cubic Al₃InP₄ in P4̄3m, substitutional antimony impurity at the phosphorus site (SbP), atomically ordered alloy
functional: DD-RSH-CAM
distance from the Sb atom to its nearest neighbour, Al (charge +1): 2.62 Å
displacement of the Sb atom from the lattice site (charge +1): 0.09 Å